Simulation summary

| formula | space group | system | functional | remark | result |
|---|---|---|---|---|---|
| H2O(ads) → OH(ads) + H(ads) on Rh(211) with 1.7 nm⁻² of preadsorbed hexafluoroacetylacetonate | - | 1.78 nm² cell, hfac: hexafluoroacetylacetonate | rev-vdW-DF2 | this method missed its lab check on clean surfaces' barriers; the layer has a lower arrangement that the search missed; counts from the reactant's rearranged layer; the search may have missed a lower arrangement of the layer | Ea,rev (from separately adsorbed products) 1.17 eV |
| ordered Hf0.5Zr0.5O2 | Pc, monoclinic | Sb-on-Hf substitution, total spin moment of 1 μB in the -4 charge state and 0 μB in the -5 charge state | HISS + one-dimensional multiphonon theory with HSE06 coupling | one charge is never the lowest (negative U); the same atoms are lower as another defect; an unsure charge correction; the carrier changes its orbital on the way; the repulsion is overstated; such values missed their lab check badly, and real capture can be far faster | direct multiphonon electron capture cross-section at 300 K, charge state -4 5.8e-21 cm² |
| hydroxylated monoclinic ZrO2(001), with 7.5 bridging OH per nm² | - | surface Zr atom (bonded to 6 O, and to O of the adsorbate; 1.1 Å below the adsorbate-free surface's top heavy atom) beside the adsorbed product of the step O-Hf(NMe2)3* + H2O → O-Hf(NMe2)2(OH)* + HNMe2 (earlier: Hf(NMe2)4 binds at O-H and loses NMe2 as HNMe2), coverage 0.93 per nm² | r2SCAN+rVV10 | the product may have lower forms | Zr-O bond length (min) 2.02 Å; maximum Zr–O bond length 2.33 Å; bond length between surface Zr and adsorbate O 2.25 Å |
| the reaction N2H4* → 2 NH2* on Ru(0001) precovered with 2.9 PF3 per nm² | - | 1.02 nm² cell | r2SCAN+rVV10//rev-vdW-DF2 | not checked against measurements | energy of reaction with all species adsorbed separately -1.62 eV |
| amorphous Ga-Zn-O with Ga:Zn = 1:2 | - | O atom (neighbours Ga at 1.92 Å (which has 5 O), Zn at 1.93 Å (4 O), Zn at 1.94 Å (4 O)), quenched, defect-free, sample ID 2, 1 eV broadening applied, energy calibrant: measured ZnO peak | LAK with a full core hole on r2SCAN geometries | such values missed their lab check; a learned potential made the glass | O K-edge absorption threshold (taken at a cross-section of 0.25 Mb) 531.58 eV; normalized first moment of the O K-edge XAS spectrum over 528–548 eV 538.73 eV; O K-edge XAS peak position (1st of 3 peaks) 533.5 eV; energy of the 2nd of 3 maxima in the oxygen K-edge X-ray absorption spectrum 537.7 eV; O K-edge photoabsorption peak location (no. 3 of 3) 545.8 eV |
| fully passivated Si(100)-2×1 with one OH on each dimer atom along one side of the row and one H on each along the other | - | band of the antisymmetric Hf-Cl stretch of Cl bonded to Hf (one mode per cell) at the reacting site after the step O-H* + HfCl4 → O-HfCl3* + HCl, 1.2 nm² per periodic cell | GGA-PBEsol | not checked against measurements; the product may have lower forms; less sure, as it couples to atoms that were held | integrated IR absorption intensity per cell, polarised along the surface normal 23 km/mol |
| zinc-blende SiGe | F-43m | Ta on Si's site, an ordered alloy, charge 0, spin 1/2, about D2d symmetry | r2SCAN on HSE06 geometries | - | net spin magnetization summed over all Ge sites 0.11 electrons; net spin magnetization summed over all Si sites 0.13 electrons; net spin magnetization summed over all Ta sites 0.76 electrons |
| F/4H-SiC(11-20) at 3.7 F per nm², starting from the bare surface | - | reaction F(g) → F(surface), 1.07 nm² slab cell | r2SCAN+rVV10 | this method missed its lab check on metals | average reaction energy from zero to this coverage -5.63 eV |
| (CH3)3CNH2* → (CH3)3CNH* + H* on acac-precovered Mo(110) (2.3 acac/nm²) | - | 1.75 nm² cell, acac: acetylacetonate | RPBE//rev-vdW-DF2 | the layer has a lower arrangement that the search missed; the barrier may be too high, as the path starts above the reactants' lowest state; any barrier to entering the layer is left out | TS energy vs. gas-phase reactant 2.10 eV |
| a-InGaZnO (In:Ga:Zn = 1:3:6) | - | O atom (bonded to 1 Ga and 3 Zn; 3.17 Å from the defect) at interstitial H (charge -1; as a hydroxyl; nearest metals Zn at 2.6 Å, Zn at 2.6 Å, Zn at 2.6 Å, Ga at 2.6 Å and Zn at 2.8 Å) | LAK on r2SCAN geometries | such values missed their lab check; a learned potential made the glass; it may ionize in a larger cell; metals trap two of the electrons, and in HSE06 such forms are almost never as stable as charge +1; includes a lasting rearrangement of the glass | ¹⁷O quadrupole coupling C_Q (eQV_zz/h) -2.50 MHz |
| Ga dangling bond with three N back-bonds where Ge replaces the Ga, near the SiO2/Al0.25Ga0.75N interface on the polar faces | - | in the Al0.25Ga0.75N layer, 0.6 Å from its metal-polar (0001) boundary with SiO2 (interface 1) | HSE06 hybrid DFT | one site in one model; shallow levels aren't counted; includes a wider rearrangement of the stack | charge state with minimum formation energy at the Al0.25Ga0.75N VBM 2 e; most stable defect charge when the Fermi energy is at the bottom of the Al0.25Ga0.75N conduction band 0.00 e |
| rutile GeO2 | P42/mnm | Al on Ge's site next to interstitial H, charge 0, C1 symmetry, local vibrational mode: the 4th highest of 4, in a phonon gap | r2SCAN meta-GGA | its lab check passed, but had no case like this; may lie within the host's longitudinal optical band | ω_harm 487 cm⁻¹ |